Simulation summary

Task: estimate the GGA-PBE result for a La-for-Hf substitution in HfNa2O4Zn in #12 (x_La = 16.7%) (remark: doubtful).
Answer: net spin moment of the cell 0.332 μB and largest spin moment on one atom 0.073 μB

Q: What does r²SCAN0 give for F substituting for O (4-fold site) in Sc2ZnGeO6 in R3 (16.7% F)?
A: The calculated widest gap near the Fermi level is 2.185 eV, the calculated gap between filled and empty levels is 1.387 eV, the net spin moment of the cell is 1 μB and the largest spin moment on one atom is 0.166 μB.